First-principles data

baddeleyite (ZrO2), Ta-La pair (Ta_Zr–La_Zr), charge +1, spin 1/2, about C1 symmetry, nucleus: Zr with 7 O at 2.01 to 2.71 Å, 2.71 Å from the atom with the most spin; PBEsol on HSE06 geometries (remark: hardly checked against measurements for such a metal; a lower, rearranged state exists; the isotropic part lacks core polarization); Zr-91 spin-dipolar hyperfine constant A_dip (A∥ = A_iso + 2A_dip): 0.33 MHz
ZrHfO4 in Pc, Y-Mg pair (Y_Hf–Mg_Hf), polar orthorhombic phase, Hf and Zr in alternate (001) planes, charge 0, spin 1/2, about C1 symmetry, nucleus: Zr with 7 O at 2.05 to 2.27 Å, 2.09 Å from the atom with the most spin; DD-PBE0 on HSE06 geometries (remark: a lower, rearranged state exists; the isotropic part lacks core polarization); Zr-91 spin-dipolar hyperfine constant A_dip (A∥ = A_iso + 2A_dip): 0.45 MHz